uncovered (111) face of iridium, Ru atom (in O3Ru; bonded to 3 O, and to Ir of the surface) of the adsorbed product of the step RuO4 → RuO3* + O*, coverage 0.98 × 10¹⁴ cm⁻²
functional: RPBE ΔSCF on r²SCAN+rVV10 geometries
remark: its lab check passed, but had no case like this; its calibration, in a metal, may not carry over; the product may have lower forms; less sure for a transition metal in a compound
core-level Ru 3d5/2 binding energy (from the Fermi level, calibrated to one measured line): 281.78 eV